When Nb5S4 (space group I4/m) is calculated with r²SCAN, the net spin moment is 0.00 Bohr magnetons per atom.